{"formula": "CaPb4S5", "sg": "Immm, #71", "xc": "r2SCAN", "me* [m₀]": 0.28}
{"formula": "ordered Cd0.8Hg0.2S0.6Te0.4", "sg": "Cm, #8", "xc": "r2SCAN", "formation energy from the elements [eV/atom]": -0.61}
{"formula": "Mg3Pd4Ta(110) slab", "sg": "P4/mmm, #123", "case": "slab thickness = 10.3 Å", "xc": "HSE06", "calculated band gap Eg [eV]": 0.00}
{"formula": "MgTa2O6", "sg": "P42/mnm", "case": "C substituting for O (site 1 of 2), 1 in 24", "xc": "r2SCAN", "total spin magnetic moment of the cell [Bohr magnetons]": 2, "largest on-site spin moment [Bohr magnetons]": 1.079}
{"formula": "AgCu2I4", "sg": "I-4, #82", "case": "neutral silver vacancy (V_Ag), 35-atom simulation cell", "xc": "r2SCAN", "mean radial displacement of the defect's first coordination shell (positive outward) [Å]": -0.179, "largest displacement of a host atom [Å]": 0.200}
{"formula": "AuCsTe", "case": "(001)-oriented film, thickness of about 14 Å, with substitution of the outermost Cs by Na", "xc": "HSE06", "calculated band gap Eg [eV]": 1.55}
{"formula": "Y4CuIn", "sg": "P21/m", "case": "Sr substituting for Y (12-fold site), 1 in 16", "xc": "r2SCAN", "energy of substitution [eV]": 0.49}
{"formula": "Pd5AuAs", "sg": "P4/mmm", "case": "neutral As vacancy, 28-atom cell, from the pure elements", "xc": "HSE06", "remark": "doubtful: it includes the strain energy of another functional's geometry", "formation energy [eV]": 3.39}
{"formula": "HfO8Ti2W(010) slab", "sg": "Cmmm, #65", "case": "slab thickness = 10.0 Å", "xc": "SevenNet-l3i5 (machine-learned potential)", "surface energy [J m⁻²]": 0.62}
{"formula": "Cd3Zn5O8", "sg": "P3m1", "case": "Ni substituting for Zn (site 5 of 5), 1 in 15", "xc": "HSE06", "remark": "doubtful: it includes the strain energy of another functional's geometry", "energy of substitution [eV]": 1.63}
{"formula": "LaRhPdIn2", "sg": "P4/nmm", "case": "(100) surface, 4.5 Å film", "xc": "HSE06", "vacuum work function [eV]": 3.48}
{"formula": "CoIrTa10", "sg": "C2/m, #12", "xc": "LDA", "remark": "doubtful: it includes the strain energy of another functional's geometry", "formation energy from the elements [eV/atom]": -0.12}
{"formula": "HfTiSi", "sg": "P4/nmm", "xc": "r2SCAN+SOC", "formation energy from the elements [eV/atom]": -0.78}
{"formula": "ordered PbS0.2Te0.8", "sg": "C2/m, #12", "xc": "PBEsol", "modulus of rigidity (Hill average) [GPa]": 27.17, "aggregate Young's modulus Y (VRH) [GPa]": 68.33, "isotropic Poisson ratio (VRH)": 0.257, "longitudinal wave speed cL in a polycrystal [km s⁻¹]": 3.171, "transverse wave speed cT in a polycrystalline solid [km s⁻¹]": 1.813}
{"formula": "scheelite-type SrMoO4", "sg": "I41/a", "case": "Ag substituting for Sr, 1 in 4", "xc": "r2SCAN", "total spin magnetic moment of the cell [Bohr magnetons]": 1, "largest on-site spin moment [Bohr magnetons]": 0.428}
{"formula": "TaNb4Mo5", "sg": "P4/mmm", "case": "(110) surface, 4.5 Å film", "xc": "SevenNet-l3i5 (machine-learned potential)", "surface energy [J m⁻²]": 2.17}